amorphous Si3N4 with 4.3 NH2 and 4.3 NH per nm², reaction [C2H3O2]* + Hf(MeCp)2Me2 → Me* + [C2H3O2]Hf(MeCp)2Me (Hf(MeCp)2Me2 = dimethylbis(methylcyclopentadienyl)hafnium) at a full inhibitor layer of acetic acid (bound by AcOH + NH2* → C2H3O2* + NH3; 4.3 per nm²), less one molecule per cell,, 1.16 nm² cell, gas at 10 Pa by transition-state theory on optB88-vdW//r2SCAN+rVV10 (remark: not checked against measurements; from a constrained structure, not a true saddle; its edge-sharing tetrahedra may be unusually reactive; one patch of a glass that a learned potential made; the slab has a lower form; with estimated vibrations) → log10 of the reverse rate constant in s⁻¹ (250 °C) -10.4, log10 of the reaction probability per collision (250 °C) -12.7